DFT results

compound	symmetry	functional	reflectivity (450 nm) [%]	reflectivity (550 nm) [%]	reflectivity (633 nm) [%]	reflectivity (650 nm) [%]
Mg8Sn2Bi	C2/m	r2SCAN	71	70	71	70